Crystal, Space group, System, Functional, Remark, Result
ordered MoSe₀.₅Te₁.₅, Pm, "freestanding sheet, 2 layers", PBEsol, doubtful, work function Φ 4.90 eV
WMoS₂Se₂, Cm, "freestanding sheet, 1 layer", MACE-MPA-0+D3(BJ) (machine-learned potential), -, cleaving energy 0.50 J m⁻²
tetrataenite (NiFe), -, "(110) surface plane, 5.3 Å film", PBE, -, mean nearest-neighbor separation 2.481 angstrom; film thickness t from the outermost nuclear positions 3.519 angstrom; minimum distance between any two atoms 2.469 angstrom
BaPCl, Cc, under -3% of biaxial strain in the (001) plane (on the ordered crystal's own axes), PBE, -, calculated largest energy gap near the Fermi level 0.534 eV; calculated energy gap between occupied and unoccupied states 0.534 eV
(11-20)-oriented ordered Cd₀.₅Hg₀.₅S surface, R3m, 8.4 Å film, HSE06, -, calculated band gap 2.00 eV
BaSr₂Nb₃O₉, P-3m1, -, MACE-MPA-0 (machine-learned potential), -, V/N 13.8 Å3/atom
Be12Ti, C2/m, "neutral Be vacancy (10-fold site), 26-atom cell, Ti-rich", PET-OMAD-S (machine-learned potential), -, formation energy E_f 1.45 eV
L12 Ni3Fe, Pm-3m, "(111) surface, 6.1 Å film", PBE, -, work function Φ 5.02 eV
FeOCl, Pmmn, "freestanding sheet, 2 layers", LDA, -, magnetization M 1.32 μB per atom
(001)-oriented rock-salt CaS surface, Fm-3m, 11.3 Å film, PBEsol, -, IP 4.86 eV
ZnIn2Te2Se2, Fmm2, -, PET-OMat-S (machine-learned potential), -, V/N 32.0 Å3/atom
MgP₂SnS₆, C2, "freestanding sheet, 2 layers", rev-vdW-DF2, -, cleaving energy 0.26 J m⁻²
CoPd, P-6m2, "(11-20) surface, 5.3 Å film", PBEsol, -, mean nearest-neighbor separation 2.397 angstrom; film thickness t from the outermost nuclear positions 4.109 angstrom; minimum distance between any two atoms 2.293 angstrom
(110)-oriented Pb₃SnSeTe₃ surface, P4/mmm, 6.4 Å film, PBE, -, calculated smallest direct gap 0.919 eV
(010)-oriented ordered ZnS₀.₅Se₀.₅ surface, Cm, 5.8 Å film, LDA, -, E_vac − E_CBM 3.32 eV
BiSb₃STe₅, Cm, "neutral vacancy on the Te sublattice (V_Te) (site 2 of 5), 30-atom cell", PBE+D3(BJ), -, "avg. 1NN radial relaxation around the defect (+ outward, − inward) -0.157 angstrom; largest host-atom relaxation distance 0.202 angstrom"
(110)-oriented B2 YIr surface, Pm-3m, 4.8 Å film, LDA, doubtful: it includes the strain energy of another functional's geometry, surface energy γ 1.75 J m⁻²
(11-20)-oriented TiCrC₂ surface, R-3m, 8.8 Å film, PBEsol, doubtful, electronic DOS in a window of about ±0.2 eV centered on the Fermi energy 0.461 states/eV per atom
ordered GaP₀.₅Sb₀.₅, P-4m2, under +1% of biaxial strain in the (001) plane, HSE06@PBE, -, calculated largest energy gap near the Fermi level 0.754 eV; calculated energy gap between occupied and unoccupied states 0.754 eV
HfZrCN, R3m, "Hf-site Ti (Ti_Hf), 1 in 7", PBE, -, electronic DOS in a window of about ±0.4 eV centered on the Fermi energy 0.255 states/eV per atom
LuY, R-3m, "(10-10) surface, 6.0 Å film", PBEsol, -, mean nearest-neighbor separation 3.238 angstrom; film thickness t from the outermost nuclear positions 5.824 angstrom; minimum distance between any two atoms 3.140 angstrom
ZrN, I4/mmm, "Zr-site Hf (Hf_Zr), under -0.75% of biaxial strain in the (001) plane, 1 in 16", PET-OMat-S (machine-learned potential), -, ΔE_sub -0.05 eV
(0001)-oriented hexagonal Na₃Bi surface, P6₃/mmc, 9.6 Å film, PBEsol, -, surface energy γ 0.26 J m⁻²
ZnSiN₂, R3m, -, PBEsol, without LO-TO splitting, highest-frequency Γ mode without LO–TO splitting 999 cm-1